Compound	Symmetry	System	Theory	Remark	Result
shorted FeCAP made of (001)-oriented Pca21 Hf0.5Zr0.5O2 and (111)-oriented, tantalum-terminated TaN electrodes	-	8 cation planes thick, ordered alloy, rock-salt TaN strained to fit the film, abrupt single-domain model, polarization counted from cubic fluorite, with 1 O added for each outermost cation at its top interface, polarized away from the top interface	PBEsol with a finer k-mesh on r2SCAN+rVV10 geometries	not checked against measurements; an electrode reconstructed in the reference capacitor; includes any change in the interface's reconstruction	energy of the oxidized interface relative to the stoichiometric one (uncorrected, referenced to O2 at 0 K) -4.78 eV per O added
amorphous 1:4:1 indium-gallium-zinc oxide	-	O atom (bonded to 1 In and 2 Ga; 3.20 Å from the defect) at interstitial H (charge -1; as a hydroxyl; nearest metals Ga at 2.4 Å, In at 2.4 Å, Ga at 2.5 Å, Zn at 2.6 Å and Ga at 2.7 Å)	HSE06 on r2SCAN geometries	such values missed their lab check; a learned potential made the glass; metals trap two of the electrons, and in HSE06 such forms are almost never as stable as charge +1	¹⁷O QCC (C_Q) 6.60 MHz
gaseous Ir(Me-amd)(C2H4)2	-	name: (N,N'-dimethylacetamidinato)bis(ethylene)iridium	binary-encounter-Bethe (BEB) theory on G0W0 levels//ωB97X-D3(BJ)	not checked against measurements	σ_ion (total, electron impact, 50 eV) 35.7 Å²; σ_ion (total, electron impact, 70 eV) 37.1 Å²; σ_ion (total, electron impact, 100 eV) 35.8 Å²; σ_ion (total, electron impact, 200 eV) 28.1 Å²; σ_ion (total, electron impact, 500 eV) 16.4 Å²; σ_ion (total, electron impact, 1000 eV) 9.89 Å²
gallium zinc oxide (amorphous, 1 Ga per 1 Zn)	-	Ga atom (neighbours O at 1.88, 1.88, 1.89 and 1.95 Å; nearest metal Zn at 3.02 Å; 2.27 Å from the defect) at an O vacancy (charge +2; the missing O was bonded to 1 Ga and 2 Zn; nearest metals Ga at 2.3 Å, Zn at 2.4 Å, Zn at 2.9 Å, Ga at 2.9 Å and Ga at 3.1 Å)	LAK on r2SCAN geometries	such values missed their lab check; a learned potential made the glass	⁷¹Ga quadrupole coupling C_Q (eQV_zz/h) 57.5 MHz; asymmetry parameter η of the electric field gradient tensor 0.11
a Si dangling bond (backed by two O and one Si) near the interface of SiO2 on Si0.75Ge0.25(110) strained to Si	-	1.4 Å into the amorphous SiO2 from interface 1, total charge 0, reaction: Si• + NH3 → Si-NH2 + H	r2SCAN + transition-state theory with a kT/h prefactor	one path at one site in one model; the bonds that change differ from those named; the released atom ends up bonded, not free; only one step of a longer route, starting from an intermediate; not checked against measurements	base-10 logarithm of the reverse rate constant (s⁻¹) including zero-point energy at 125 °C 6.1; base-10 logarithm of the reverse rate constant (s⁻¹) including zero-point energy at 400 °C 9.1
monoclinic hafnium(IV) oxide	P2_1/c, monoclinic	complex formed by Sc incorporated on the Hf sublattice and the O vacancy, on the O site with 4 Hf neighbours at a mean 2.20 Å, net spin 1 μB at charge 0 and 0 μB at charge -1, in a metastable form at charge 0	DD-r2SCAN	such values missed their lab check	0 K emission peak width (FWHM) for capture of a CBM electron by the 0 charge state 0.49 eV
tantalum(III) nitride	Fm-3m, cubic	free-standing 0.44 nm thick (100) film, 2 atomic layers, 300 K, current along [011]	r²SCAN	not checked against measurements	ballistic-limit G/W 10.3 G₀/nm; ballistic conductance per unit area 1.81 ×10¹⁵ S/m²; ballistic conductance per area normalized to the bulk value 1.10; σ/σ_bulk (same constant τ) 0.880
tungsten-doped α-Ga2O3 (R-3c), 3.12% Ga-site substitution, 1.3×10²¹ cm⁻³	-	periodic array of neutral dopants, at the undoped r2SCAN lattice, site symmetry 3, no spin-orbit coupling	HSE06 on r2SCAN geometries	not checked against measurements	Ω_cell × rms electron–dopant matrix element M_kk′ for k and k′ 0.70 Å⁻¹ apart at 1.31 eV from the band edge 41 eV Å³
RuAl	Pm-3m	Ir migration by the vacancy mechanism, on Ru's site, paired with a vacancy of Ru	optB86b-vdW on r2SCAN geometries	not checked against measurements	impurity–vacancy binding energy (positive if attractive) 0.04 eV
hafnon (hafnium(IV) silicate)	-	complex formed by La incorporated on the Hf sublattice and the O vacancy, charge +2, spin 1/2, about C1 symmetry, nucleus: Si with 4 O at 1.60 to 1.65 Å, 1.65 Å from the atom with the most spin	PBEsol on HSE06 geometries	the defect's images may have set the spin's place	spin density integrated over the atom's Voronoi cell -0.006 electrons
hafnium(IV) carbide	Fm-3m, cubic	Ga diffusing by the vacancy mechanism, on Hf's site, paired with a vacancy of Hf, rich limits set by the pure elements or spontaneous vacancies, ignoring other compounds	optB86b-vdW on r2SCAN geometries	the same calculation in r2SCAN missed its lab check; a lower resting form isn't counted; a lower path may be missing; diffusion in real samples may be far faster	Q with thermal equilibrium vacancies (Hf-rich limit) 11.21 eV; Q with thermal equilibrium vacancies (C-rich limit) 9.79 eV
β-gallium sesquioxide	C2/m, monoclinic	complex formed by N incorporated on the O sublattice and Li at an interstitial site, charge 0, on the O site with 4 Ga at 1.87 to 2.07 Å, atom: N with 4 Ga at 1.86 to 1.98 Å, part of the defect	r2SCAN ΔSCF	such values missed their lab check	ΔE_B(N 1s) relative to N_O (q = -1) 0.56 eV; N 1s initial-state CLS vs. N_O (q = -1) 0.54 eV; final-state relaxation contribution to the N 1s BE shift (reference: N on the O sublattice at charge -1) 0.02 eV
elemental ruthenium	P6_3/mmc, hexagonal	randomly placed Ni atoms on Ru sites, 12.0 per 100 lattice sites	PBEsol	-	typical Ni–Ni NN distance 2.63 Å; typical shortest Ni–Ru distance for each Ni atom 2.58 Å; typical Ru–Ru NN distance 2.60 Å
bare Pd(111)	-	F atom (bonded to 3 Pd of the surface; one of 2 alike) of reacted F2 (split into 2 × F (on Pd)), coverage 0.95 per nm²	r2SCAN on r2SCAN+rVV10 geometries	other products may be lower	ground-state q_Bader(F) -0.63 e; net Bader charge of the core-ionized fluorine atom, core-hole charge included -0.05 e; Bader electrons gained by the adsorbate upon core-hole creation (overestimates the charge transfer) 0.42
F diffusion along the Σ3 (110) twist grain boundary in bcc W	-	-	RPBE	the same calculation in r2SCAN missed its lab check	activation energy Q for diffusion parallel to [1-12], incl. any defect formation 1.22 eV; activation energy Q for diffusion parallel to [1-1-1], incl. any defect formation 1.27 eV; minimum activation energy over directions, referenced to bulk diffusion 0.08 eV; segregation-corrected activation energy difference, Q_gb + E_seg − Q_bulk (easiest direction) -0.90 eV
aqueous-phase [Te(C4H4O6)(OH)2(H2O)2]	-	octahedral, singlet, ligand bound by 1 alcohol O and 1 carboxyl O, protonated at alcohol O and carboxyl O; ligand, in any protonation state: L-tartrate	B3LYP-D4/C-PCM with 12 explicit outer waters	-	average of the Te–O(alcohol) bond lengths 1.996 Å; average Te–O bond distance for coordinated carboxy groups 2.337 Å; average Te–OH bond length 1.996 Å; mean tellurium–oxygen distance for inner-sphere water ligands 2.704 Å; number of H-bonds donated by the solute to the outer waters 6; total number of HBs accepted from the outer solvating waters 5
copper	Fm-3m, cubic	randomly placed Zr atoms on Cu sites, 12.0 per 100 lattice sites	PBEsol	-	density of states at the Fermi level 0.45 states/(eV atom)
rhenium	P6_3/mmc, hexagonal	dissolved Au	optB86b-vdW on r2SCAN geometries	the same calculation in r2SCAN missed its lab check on differences between solutes	activation energy for vacancy-mediated diffusion at equilibrium, referenced to the most stable site 4.92 eV
dissociation of adsorbed Co(CO)4 into adsorbed Co(CO)3 and CO on the Co/Si-terminated CoSi(100) surface bearing 6.8 Cl atoms per nm²	-	1.17 nm² cell	rev-vdW-DF2	this method missed its lab check on clean surfaces' barriers; the surface itself rearranges; the layer rearranges into a higher form than its reference, and a lower one may exist; the clean surface's value is doubtful	ΔE_a,app (covered − clean), with gas-phase reference states 0.97 eV
amorphous InGaZnO4 generated with a cooling rate of 3 K/ps	-	O atom (bonded to 3 In and 1 Ga; 2.59 Å from the defect) at an O vacancy with one H 3.6 Å away (charge -1; as H on metal; the missing O was bonded to 2 In and 1 Zn; the metals nearest to the vacant site are Zn at 1.4 Å, Ga at 1.5 Å, In at 2.4 Å, Zn at 2.9 Å and Zn at 3.5 Å)	LAK on r2SCAN geometries	such values missed their lab check; a learned potential made the glass; metals trap two of the electrons, and in HSE06 such forms are almost never as stable as charge +1	¹⁷O QCC (C_Q) -2.09 MHz
H2Se adsorbate on a bare m-ZrO2(-111) slab	-	coverage 0.75 per nm², reacted: split into SeH (on Zr) and H (on O), 1 Se-H bond opened	HSE06-D3//r2SCAN+rVV10	not checked against measurements; other products may be lower	reactive adsorption energy from the gas (negative if exothermic) -1.83 eV
zirconium at the Σ3 (111)[1-10] symmetric tilt grain boundary in fcc aluminum	-	one solute atom per 0.83 nm²	RPBE	only its sign in r2SCAN was checked against measurements; may depend on the cell's size	free-surface minus interface segregation energy per solute atom (Rice-Wang, negative = embrittling), with the solute at its as-cleaved surface site 0.33 eV
gaseous CrO2(OH)(OtBu)⁻	-	doublet, anion of: (tert-butoxo)(hydroxo)dioxochromium	ωB97X-D3(BJ)	-	Hirshfeld charge on Cr 0.64 e; Hirshfeld charge per terminal O on the central Cr atom -0.46 e; Hirshfeld (stockholder) charge of coordinated OH -0.33 e; Hirshfeld charge on the tert-butoxide ligand -0.40 e; Cr Hirshfeld spin population 0.99; Hirshfeld N_α − N_β for each terminal O on the central Cr -0.04
polar orthorhombic (Pca21) HfO2 with Sn on 6.25% of the cation sites	-	clamped to the polar phase's (001) plane at +2% biaxial strain, in its own lowest orientation, one quasi-random Hf30Sn2O64 cell	r2SCAN+rVV10	-	volume per cation 33.90 Å^3; mean in-plane stress (tensile positive) 5.7 GPa
the gas-phase ion-pair formation e⁻ + YCl2(NHtBu) → YCl(NHtBu)⁺ (rearranged) + Cl⁻ + e⁻	-	-	B2GP-PLYP-D3(BJ)//ωB97X-D3(BJ)	not checked against measurements	thermodynamic threshold (T = 0 K) 7.41 eV
short-circuited Al(111)/Hf0.5Zr0.5O2(001)/Al(111) capacitor with a polar Pca2_1 film	-	8 cation planes thick, ordered alloy, fcc Al strained to fit the film, abrupt single-domain model, polarization counted from cubic fluorite	TASK on r2SCAN+rVV10 geometries	the same calculation in r2SCAN+rVV10 missed its lab check; the electrode is strained by up to 6.9%; includes any change in the interface's bonding	change in electron Schottky barrier height on polarization reversal (P away from minus toward the electrode) -0.24 eV
Cu(acac)2* -> Cu(acac)* + acac* on θ-CuAl2(001) (Al-terminated), CH3CH(CH2)CH3 precoverage 1.6 per nm²	-	1.83 nm² cell, acac: acetylacetonate	optB88-vdW//rev-vdW-DF2	the same calculation in rev-vdW-DF2 missed its lab check on clean surfaces' barriers; the surface itself rearranges; counts from the reactant's rearranged layer; the clean surface's value is doubtful; it binds differently on the clean surface	ΔE_a,app (covered − clean), with gas-phase reference states -0.85 eV
oxygen interstitial near the interface between monoclinic ZrO2(001) and amorphous SiO2	-	2.4 Å into the monoclinic ZrO2 from interface 1, bonded to 1 O at charge +2, bonded to 1 Si + 1 Zr at charge -2	r²SCAN	one site in one model; includes a wider rearrangement of the stack; the defect moves or rebonds away from this site; not converged with the cell's size; its depth differs with its charge; the same calculation in HSE06 missed its lab check	effective correlation energy U_eff at charge state +1 -1.86 eV
gaseous Zn(NHMe)2	-	name: bis(methylamido)zinc	binary-encounter-Bethe (BEB) theory on G0W0 levels//ωB97X-D3(BJ)	not checked against measurements	Maxwellian-averaged ionization rate coefficient at an electron temperature of 2 eV 6.1e-16 m³/s; Maxwellian-averaged ionization rate coefficient at an electron temperature of 3 eV 3.9e-15 m³/s; Maxwellian-averaged ionization rate coefficient at an electron temperature of 5 eV 2.1e-14 m³/s; Maxwellian-averaged ionization rate coefficient at an electron temperature of 10 eV 1e-13 m³/s
hafnium(III) nitride	Fm-3m, cubic	free-standing 1.05 nm diameter [110] nanowire, 24 atoms per repeat, as Hf12N12	PBEsol on rescaled r2SCAN geometries	not checked against measurements	energy ΔE above the bulk crystalline phase (T = 0 K) 0.742 eV/atom; excess energy normalized by the nominal surface area at 0 K 2.74 J m⁻²
gaseous Ti(OMe)3(OSiMe3)	-	name: trimethoxo(trimethylsiloxo)titanium	ωB97X-D3(BJ)	-	shortest centre–ligand Ti–O bond distance 1.791 Å; maximum centre-to-ligand Ti–O distance 1.807 Å; θ_min(O–Ti–O) 108 °; widest angle at titanium between two Ti–O bonds 111 °
the reaction N2H4* → NH2NH* + H* on Rh(211) precovered with 1.7 hfac per nm²	-	1.78 nm² cell, hfac: hexafluoroacetylacetonate	RPBE//rev-vdW-DF2	the layer rearranges into a higher form than its reference, and a lower one may exist; the layer has a lower arrangement that the search missed; the barrier may be too high, as the path starts above the reactants' lowest state; the search may have missed a lower arrangement of the layer	activation barrier relative to the adsorbed reactant 1.22 eV; E_TS − E(separately adsorbed products) 1.06 eV